First-principles data

* the reaction C2H2* → CHC* + H* on Mo(110) precovered with 10.7 O per nm², 1.12 nm² cell: rev-vdW-DF2 (remark: this method missed its lab check on clean surfaces' barriers; the layer has a lower arrangement that the search missed; the layer rearranges into a higher form than its reference, and a lower one may exist; any barrier to entering the layer is left out) E_TS relative to the gas-phase reactant -1.95 eV
* decomposition of surface-bound CH3OH to surface-bound CH2OH and H on Rh(111) with 6.0 coadsorbed CO per nm², slab cell with a surface area of 1.01 nm²: r²SCAN+rVV10//rev-vdW-DF2 (remark: the same calculation in rev-vdW-DF2 missed its lab check on clean surfaces' barriers; any barrier to entering the layer is left out; the slab's lower magnetic state isn't used) E_TS relative to the gas-phase reactant -0.59 eV
* N2H4* → 2 NH2* on Cp-precovered Ru(0001) (1.3 Cp/nm²), slab cell with a surface area of 1.59 nm²: optB88-vdW//rev-vdW-DF2 (remark: the same calculation in rev-vdW-DF2 missed its lab check on clean surfaces' barriers; any barrier to entering the layer is left out) E_TS relative to the gas-phase reactant -1.13 eV
* reaction HCl* → Cl* + H* on Si-terminated CoSi2(111) precovered with 10.8 O per nm², slab cell with a surface area of 1.12 nm²: rev-vdW-DF2 (remark: this method missed its lab check on clean surfaces' barriers; the layer has a lower arrangement that the search missed; the surface itself rearranges; the layer rearranges into a lower form than its reference; may include a further rebuilding of the surface; only an estimate, as no saddle converged; a reactant or product has no intact minimum) E_TS relative to the gas-phase reactant -0.28 eV, E_TS(covered) − E_TS(clean), both relative to the gas phase -0.27 eV
* bond-breaking step SiF4* → SiF3* + F* on silicon-precovered iridium (211), 16.4 Si nm⁻², slab cell with a surface area of 1.09 nm²: rev-vdW-DF2 (remark: this method missed its lab check on clean surfaces' barriers; the layer is metastable) E_TS relative to the gas-phase reactant 0.49 eV, E_TS(covered) − E_TS(clean), both relative to the gas phase 0.01 eV
* reaction AlCl3* → AlCl2* + Cl* on Al/Ni-terminated NiAl(110) precovered with 7.5 Cl per nm², slab cell with a surface area of 0.94 nm²: optB88-vdW//rev-vdW-DF2 (remark: the same calculation in rev-vdW-DF2 missed its lab check on clean surfaces' barriers; the barrier may be too high, as the path starts above the reactants' lowest state; the saddle has no imaginary mode on a rigid slab; any barrier to entering the layer is left out) E_TS relative to the gas-phase reactant 0.35 eV
* reaction Ti(N(CH3)2)2Cl2* → Ti(N(CH3)2)Cl2* + N(CH3)2* on Si-terminated C54-TiSi2(111): RPBE//rev-vdW-DF2 E_TS relative to the gas-phase reactant 0.39 eV
* reaction Cu(dmap)2* → Cu(dmap)* + dmap* on Al-terminated θ-CuAl2(001) precovered with 15.9 Al per nm², 1.83 nm² cell, dmap: 1-dimethylamino-2-propoxide: RPBE//rev-vdW-DF2 (remark: the surface itself rearranges) E_TS relative to the gas-phase reactant -2.33 eV, E_TS(covered) − E_TS(clean), both relative to the gas phase 0.17 eV